First-principles data

ωB97M-V/SMD//B3LYP-D4 with no outer waters run on [Hf(C3H2O4)2(OH)(H2O)2]⁻(aq), pentagonal bipyramidal, singlet, ligand bound by 4 carboxyl O; ligand, in any protonation state: malonate finished: IAO charge on Hf = 1.70 e, mean intrinsic atomic orbital charge per malonate ligand = -1.32 e, average net charge per water ligand from IAO population analysis = 0.20 e, OH ligand charge (IAO) = -0.44 e, IAO partial charge of the most positively charged hydrogen atom = 0.438 e
ωB97M-V/SMD//B3LYP-D4 with no outer waters run on aqueous [HfF4(H2O)4], dodecahedral, singlet finished: IAO charge on Hf = 1.83 e, average IAO charge per F ligand = -0.62 e, average net charge per water ligand from IAO population analysis = 0.16 e, IAO partial charge of the most positively charged hydrogen atom = 0.431 e